- Ga3Sb2P (#44): DFT-PBEsol energy of formation -0.18 eV/atom
- V (#229), neutral vanadium self-interstitial, 32-atom supercell: DFT (r2SCAN) largest shift of a host atom 0.530 Å
- RuCo2 (#164), (0001) surface, film thickness 12.2 Å: DFT-PBE (remark: not the ground state) density of states at the Fermi level 1.535 states/eV per atom, spin polarisation near the Fermi level -30.32 %, largest spin moment on one atom 1.549 μB
- AlB2-type HfB2, gallium dopant on a boron site, sublattice concentration 1/16: DFT (r2SCAN) density of states within about 0.4 eV of the Fermi level 0.090 states/eV per atom
- Ti2C (#227), (001) surface, film thickness 6.5 Å: DFT (r2SCAN) (remark: doubtful: it includes the strain energy of another functional's geometry) surface energy 2.06 J/m2
- Au (Fm-3m), neutral H interstitial, 27-atom cell: DFT-PBE (remark: doubtful) density of states within about 0.4 eV of the Fermi level 0.284 states/eV per atom
- Cd4HgS5 (R3m), (11-20) surface, 4.2 Å film: DFT (LDA) ionization energy 6.09 eV
- SnSi9Ge2 (#42): PET-MAD-S 1.6 (machine-learned potential) bulk modulus 74 GPa